Computed values

Q: What does DFT (r2SCAN) give for ScZr3N5 [C2/m]?
A: The volume is 13.1 Å³/atom.

Q: What does r2SCAN+rVV10 give for GeMoNb₂O₁₀ [#81]?
A: The volume is 13.0 Å³/atom.

Q: What does r2SCAN+rVV10 give for Mn₂Sc₂Se₅ [#12]?
A: The volume is 21.9 Å³/atom.

Q: What does DFT (r2SCAN) give for GdV [P-1]?
A: The volume is 23.8 Å³/atom.

Task: estimate the r2SCAN+U result for AlCo₂InO₆ [#43].
Answer: volume 10.2 Å³/atom

Task: estimate the DFT (r2SCAN) result for In₃LaO₆ [#19].
Answer: volume 13.8 Å³/atom

Q: What does DFT (r2SCAN) give for YGaMoO6 [Pna21]?
A: The volume is 11.4 Å³/atom.

Task: estimate the DFT (r2SCAN) result for O₆Sc₃Tm [#206].
Answer: volume 12.4 Å³/atom

Task: estimate the HSE06+D3 result for N₂O₇Pt [#2].
Answer: volume 12.9 Å³/atom

Task: estimate the r2SCAN+rVV10 result for AuGeSe₃ [#60].
Answer: volume 28.4 Å³/atom

Q: What does DFT (r2SCAN) give for CuHf2O5 [P-6m2]?
A: The volume is 14.3 Å³/atom.

Task: estimate the r2SCAN+rVV10 result for AlIn₂Te₃ [#12].
Answer: volume 34.4 Å³/atom